Simulation summary

We ran optB86b-vdW on AsGa3Sb2 (space group #156) and found that its density of states within about 0.2 eV of the Fermi level is 0.040 states/eV per atom.
When GaB2As3 (space group Imm2) (+1% biaxial strain in the (001) plane, other dimensions held) is calculated with revPBE, the theoretical band gap is 0.79 eV.
When SrNi2Ge2 (space group I4/mmm) (+2% uniaxial strain along [001]) is calculated with GGA-PBE, the density of states within about 0.2 eV of the Fermi level is 0.640 states/eV per atom, the energy relative to the unstrained cell is 1.336 meV/atom and the uniaxial stress, positive in tension is 1.137 GPa.
We ran GGA-PBEsol on Sr2ZrTiO6 (space group I4/m) (+3.6% shear strain between [100] and [001]) and found that its energy relative to the unstrained cell is 3.358 meV/atom and its shear stress is 2.796 GPa.